a mean-field microkinetic model on RPBE//rev-vdW-DF2 (worse than guessing on published processes) predicts that thermal ALD of Rh on Rh(100) from Rh(CH2CHCH2)(CO)2, then O2 (doses: 10 Pa for 2 s then 100 Pa for 10 s, with 5 s purges) (remark: this model missed its lab check; the model has no sink for the precursor's carbon, so any that stays limits growth; no sign that the precursor is stable; saturation is unsure, as dense layers rebuild the surface; near this end, the outcome rests on a by-product's vapour pressure, which is very unsure) has a maximum ALD window temperature in a 50–400 °C scan of 400 °C.

a mean-field microkinetic model on rev-vdW-DF2 (worse than guessing on published processes) gives the Ir(C2H4)2(acac)/purge/HCOOH/purge cycle for thermal ALD of Ir on Ir(211) (doses: 10 Pa for 2 s then 100 Pa for 10 s, with 5 s purges, acac: acetylacetonate) (remark: this model missed its lab check; every site acts as a step edge in the model; the model has no sink for the precursor's carbon, so any that stays limits growth; no sign that the precursor is stable; rests on which adsorbates are assumed to crowd each other; the precursor may go on decomposing, so the real window may end far lower; the film may be impure) a maximum ALD window temperature in a 50–400 °C scan of 400 °C.

a mean-field microkinetic model on optB88-vdW//rev-vdW-DF2 (worse than guessing on published processes) predicts that a three-pulse ALD cycle of NiCp2 then O3 then H2 depositing Ni thermally on Ni(111) (doses: 10 Pa for 2 s then 100 Pa for 10 s then 100 Pa for 10 s, with 5 s purges) (remark: this model missed its lab check; the model has no sink for the precursor's carbon, so any that stays limits growth; no sign that the precursor is stable; the window has gaps) has a maximum ALD window temperature in a 50–400 °C scan of 400 °C.